Computed values

Task: estimate the LAK on r2SCAN geometries result for an O atom (bonded to 3 In and 1 Zn; 3.24 Å from the defect) at an O vacancy (charge 0; the missing O was bonded to 1 In, 1 Ga and 2 Zn; nearest metals In at 1.7 Å, Zn at 1.9 Å, Zn at 2.1 Å, Ga at 2.6 Å and In at 3.3 Å) in amorphous InGaZnO4 (remark: such values missed their lab check; a learned potential made the glass).
Answer: ¹⁷O NMR quadrupolar coupling parameter C_Q -1.96 MHz